| Formula | Symmetry | Case | Functional | Result |
|---|---|---|---|---|
| tetragonal RuHfSr$_{2}$O$_{6}$ | I4/m | - | MACE-MPA-0 (machine-learned potential) | volume per atom 13 Å³/atom |
| Pt3NiAl4 | R3 | Co substituting for Ni, 1 in 4 | PBEsol | lattice parameter a 6.807 Å; unit cell dimension c 8.304 Å; average distance from the dopant site to its 7 nearest neighbors 2.538 Å; atomic volume change ΔΩ/Ω$_{0}$ -0.076 % |